Simulation summary

Formula & Space group & Case & Method & Electron work function [eV] & experiment \\
\hline
(041)-oriented Pd$_{6}$Hg$_{2}$Sb surface & Cmmm, No. 65 & - & r2SCAN & 4.7 & - \\
Zr3P & P42/n & (211) surface & r2SCAN & 3.8 & - \\
(111)-oriented ZrAl$_{2}$Si surface & Pmma, No. 51 & - & r2SCAN & 4.0 & - \\
Ti16N17 & P-1 & (01-3) surface & r2SCAN+rVV10 & 3.0 & - \\
(110)-oriented La$_{3}$GaO surface & Pm$\bar{3}$m, No. 221 & - & r2SCAN & 2.4 & - \\
(20$\bar{2}$5)-oriented α-elemental mercury surface & R$\bar{3}$m, No. 166 & - & r2SCAN+rVV10 & 4.4 & Hg (solid, R-3m): work function 4.43 eV (polycrystal, 173 K) \\
(01$\bar{1}$2)-oriented CaAl$_{3}$ surface & R$\bar{3}$m, No. 166 & - & r2SCAN & 3.4 & - \\
(211)-oriented Zr$_{3}$As surface & P4$_{2}$/n, No. 86 & - & r2SCAN & 3.8 & - \\
(310)-oriented VW$_{4}$Ge$_{2}$Si surface & I4/mcm, No. 140 & - & PBEsol & 4.4 & - \\
(100)-oriented Cu$_{6}$NbO$_{8}$ surface & I422, No. 97 & - & r2SCAN & 5.1 & - \\
(100)-oriented Ba$_{3}$SrGe$_{2}$ surface & P2$_{1}$/m, No. 11 & - & PBEsol & 1.7 & - \\
TaAs2 & C2/m & (111) surface & r2SCAN & 4.9 & - \\
(211)-oriented PaCoSi surface & Pnma, No. 62 & non-spin-polarized & r2SCAN & 3.7 & - \\
(001)-oriented Fe$_{2}$Pd$_{5}$Pt$_{2}$ surface & C2/m, No. 12 & - & r2SCAN & 4.8 & - \\
(001)-oriented orthorhombic triiron boride surface & - & - & r2SCAN & 4.4 & - \\
SrSn2Bi & P4/mmm & (101) surface & r2SCAN+rVV10 & 3.8 & - \\